First-principles data

r2SCAN+U run on Li6Mg3CrGe2O12 (space group P1) finished: maximum longitudinal piezoelectric strain coefficient = 15.1 pC/N, largest thin-film transverse piezoelectric coefficient e31,f = 0.98 C/m2, hydrostatic piezoelectric strain constant = 2.8 pC/N, largest shear component of the piezoelectric tensor d_ij = 18.4 pC/N
r2SCAN+U run on YFeO3 (space group R3c) finished: maximum longitudinal piezoelectric strain coefficient = 21.7 pC/N, maximum longitudinal piezoelectric stress coefficient = 3.11 C/m2, largest thin-film transverse piezoelectric coefficient e31,f = 0.90 C/m2, hydrostatic piezoelectric strain constant = 16.9 pC/N, minimum principal piezoelectric strain coefficient for a field along the polar axis = -2.4 pC/N, largest shear component of the piezoelectric tensor d_ij = 17.5 pC/N